## F4 Fe1 V1 (Cmmm)
r2SCAN+U results
V/N: 12.3 Å³ per atom

## Fe8 O18 Ti3 (Cm)
r2SCAN+U results
shear modulus G: 43 GPa
E: 113 GPa

## NaSrGd2Y3O5Cl6 (Cm)
hybrid DFT (HSE06) results
calculated bandgap energy: 0.68 eV

## Ca1 Cu3 Ge2 O12 V2 (Pn3̄)
hybrid DFT (HSE06) results
calculated bandgap energy: 2.49 eV

## C4 Nb3 Zr1 (R3̄m)
DFT (r2SCAN) results
shear modulus G: 206 GPa
E: 499 GPa

## HfTaMoFe6 (I41md)
DFT (r2SCAN) results
V/N: 13.7 Å³ per atom

## Co2FeSi (Fm-3m)
r2SCAN+rVV10 results
calculated density: 7.70 g/cm3
energy above the convex hull of competing phases: -42 meV/atom
cohesive energy (E_coh): 5.35 eV per atom
DOS at the Fermi level: 0.17 per eV per atom

## B1 Co7 H9 Nd5 (P4/nmm)
DFT (r2SCAN) results
bulk modulus B: 93 GPa

## Au1 Cu1 Se1 (I4₁/a)
r2SCAN+rVV10 results
enthalpy of formation: 0.14 eV per atom

## Ca1 O5 Ru2 (Pnma)
hybrid DFT (HSE06) results
calculated bandgap energy: 1.63 eV

## Al1 Co4 Y1 (Cmmm), double counting: fixed, bands: r2scan, kelvin: 600
r2SCAN+DMFT at 600 K with a fixed double counting results
magnetic-ion contribution to the states at the poorer edge of the DMFT gap (0 if there is no gap or a wide band sets it): 0.00 %

## Ba1 Fe1 Te3 (P1)
DFT (r2SCAN) results
net magnetic moment μ: 0.00 μB/atom